Simulation summary

Q: What does r²SCAN+D3(BJ) give for trigonal SeP2O6F2 (space group P-3, #147) (remark: without LO-TO splitting)?
A: The ω_max(Γ) is 1066 cm^-1.

Q: What does HSE06 give for tetragonal Hf3Nb5Ru4 (space group I4/mmm, #139) (uniaxial strain ∥ [001]: +2%, transverse dimensions constant)?
A: The average DOS within approximately ±0.4 eV of the Fermi level is 0.440 states/eV per atom.

Task: estimate the MGGAC result for monoclinic Ga2InAsS3 (space group Cm, #8).
Answer: average electron effective mass 0.23 m_e

Task: estimate the SevenNet-l3i5 (machine-learned potential) result for tetragonal AgCuIn2S4 (space group I-42m, #121) (remark: without LO-TO splitting).
Answer: ω_max(Γ) 293 cm^-1

Task: estimate the r2SCAN result for monoclinic Ba4S3O (space group C2/m, #12) (at the lattice parameters of Ra4S3O).
Answer: lowest ω_opt(Γ) (< 0 if imaginary) -113.8 cm^-1, mean high-frequency relative permittivity 4.345 and zero-frequency electronic refractive index (directional average) 2.084

Q: What does PBEsol give for rhombohedral Cs3InCl6 (space group R-3, #148)?
A: The volume per atom is 36 Å³/atom.

Q: What does SOGGA give for Ni6Ge2Si (space group P-6)?
A: The enthalpy of formation is -0.5 eV/atom.

Task: estimate the PBEsol result for orthorhombic CdPbGeO4 (space group Pmc2_1, #26) ((100) biaxial strain, ε = +1.6%).
Answer: computed band gap 0.0 eV

Q: What does RS-DDH give for MgZn2Te3 (space group P3m1)?
A: The computed band gap is 2.3 eV.

Task: estimate the r2SCAN result for Au2CdSnTe4 (space group I-42m).
Answer: volume per atom 33 Å³/atom

Q: What does PBEsol give for rhombohedral ordered Sn0.25Si0.75 (space group R3m, #160)?
A: The unit cell dimension a is 4.034 Å, the lattice parameter c is 39.73 Å, the crystal density is 3.613 g/cm3, the average nearest-neighbor distance is 2.426 Å and the Si–neighbour distance averaged over the 4 closest atoms is 2.455 Å.

Q: What does GAM give for rhombohedral ordered Ga0.2Al0.8Sb (space group R3m, #160)?
A: The harmonic mean of the directional hole effective masses is 0.097 m_e.

Q: What does PBE0-1/3 give for trigonal ordered Hf0.2Zr0.8Se2 (space group P-3m1, #164)?
A: The computed band gap is 2.1 eV.

Task: estimate the MACE-MPA-0 (machine-learned potential) result for orthorhombic ordered Rb0.5K0.5AuS (space group Amm2, #38).
Answer: volume per atom 31 Å³/atom

Task: estimate the r²SCAN+D4 result for beta-InSe (space group P63/mmc).
Answer: volume per atom 30 Å³/atom

Q: What does PET-OMat-S (machine-learned potential) give for Sc2AuIn (space group P4/mmm)?
A: The isotropic shear modulus μ (Hill approximation) is 35.25 GPa, the VRH Young's modulus is 92.04 GPa, the second-order elastic constant C11 is 110.9 GPa, the second-order elastic constant C12 is 60.48 GPa, the second-order elastic constant C13 is 66.51 GPa and the second-order elastic constant C33 is 101.7 GPa.

Task: estimate the r2SCAN result for tetragonal Sc4AuGa3 (space group P4/mmm, #123).
Answer: volume per atom 19 Å³/atom

Task: estimate the OFR2 result for MoWV4 (space group F-43m).
Answer: average DOS within approximately ±0.2 eV of the Fermi level 0.554 states/eV per atom

Measurements on SrSe (Fm-3m) find a bulk modulus of 43 GPa (rock-salt).
Q: What does PBEsol give for rock-salt SrSe (space group Fm-3m, #225)?
A: The incompressibility is 46 GPa.

Task: estimate the r2SCAN result for orthorhombic Hf2Pd3PtAu2 (space group C222, #21).
Answer: crystal density 15.89 g/cm3, average nearest-neighbor distance 2.842 Å, unit cell dimension a 5.729 Å, lattice constant b 8.060 Å, lattice parameter c 5.726 Å and Pd–neighbour distance averaged over the 12 closest atoms 2.859 Å

Q: What does MACE-MPA-0 (machine-learned potential) give for Y2Cu3Ga (space group Cm)?
A: The enthalpy of formation is -0.4 eV/atom.

Q: What does r2SCAN give for tetragonal YCu2GeSi (space group I4mm, #107)?
A: The enthalpy of formation is -0.6 eV/atom.

Task: estimate the DD-RSH-CAM result for monoclinic RuAsSe (space group P2_1/c, #14) (at the lattice parameters of FeAsSe).
Answer: computed minimum direct band gap 1.654 eV

Task: estimate the r²SCAN+SOC result for trigonal Na2ThAs2 (space group P-3m1, #164) ((11-20) biaxial strain, ε = -1.2%).
Answer: volume per atom 26 Å³/atom